Simulation summary

Calculations on GaP with optB86b-vdW yield a density of 4.07 g/cm³ and an energy relative to competing phases of -337 meV/atom. Experiment gives GaP (F-43m) a density of 4.1297 g/cm³ (single crystal, 300 K). With r2SCAN meta-GGA, we obtain for NiRuP (space group F$\bar{4}$3m, No. 216) a density of 8.29 g/cm³, an energy relative to competing phases of -76 meV/atom, an energy of cohesion of 5.37 eV atom⁻¹ and a N(E$_F$) of 0.42 per eV per atom. With r2SCAN meta-GGA, we obtain for CaAcNi4 (space group P63mc) a density of 8.44 g/cm³, an energy of cohesion of 4.12 eV atom⁻¹ and a N(E$_F$) of 0.981 per eV per atom. With r2SCAN meta-GGA, we obtain for LaRu$_2$Ge$_2$ (space group I4/mmm, No. 139) a density of 8.58 g/cm³, an energy relative to competing phases of -129 meV/atom, an energy of cohesion of 5.59 eV atom⁻¹ and a N(E$_F$) of 0.38 per eV per atom. Calculations on NaVMoO$_6$ (space group P2$_1$/m, No. 11) with r²SCAN+rVV10 yield a density of 3.86 g/cm³, an energy relative to competing phases of -9 meV/atom and an energy of cohesion of 5.59 eV atom⁻¹. Calculations on cubic perovskite CsCaF3 (space group Pm-3m) with r2SCAN meta-GGA yield a density of 4.14 g/cm³, an energy relative to competing phases of -11 meV/atom and an energy of cohesion of 4.82 eV atom⁻¹. Calculations on NaBaP$_7$ (space group P2$_1$/m, No. 11) with r²SCAN+rVV10 yield a density of 2.74 g/cm³, an energy relative to competing phases of 19 meV/atom and an energy of cohesion of 3.65 eV atom⁻¹. With r2SCAN meta-GGA, we obtain for LaGeBO$_5$ stillwellite (space group P3$_1$, No. 144) a density of 5.15 g/cm³, an energy relative to competing phases of -5 meV/atom and an energy of cohesion of 6.30 eV atom⁻¹. With r²SCAN+rVV10, we obtain for rock-salt ThSe a density of 9.95 g/cm³, an energy of cohesion of 6.31 eV atom⁻¹ and a N(E$_F$) of 0.71 per eV per atom. In the lab, it shows a density of 10.16 g/cm³ (NaCl type, X-ray density, X-ray diffraction). With r2SCAN meta-GGA, we obtain for Er$_2$ScNi$_2$ (space group I4/mmm, No. 139) a density of 8.33 g/cm³, an energy relative to competing phases of 56 meV/atom and a N(E$_F$) of 0.84 per eV per atom. With r2SCAN meta-GGA, we obtain for V (space group Im-3m) a density of 6.38 g/cm³, an energy relative to competing phases of 0 meV/atom, an energy of cohesion of 4.67 eV atom⁻¹ and a N(E$_F$) of 1.67 per eV per atom. When V (Im-3m) is measured, the density is 5.96 g/cm³ (bcc, 298 K) and the cohesive energy is 123 kcal/mol (bcc, heat of sublimation). Calculations on Ti$_3$Ru$_5$Ge$_2$ (space group R$\bar{3}$m, No. 166) with r2SCAN meta-GGA yield a density of 9.49 g/cm³ and an energy of cohesion of 6.11 eV atom⁻¹.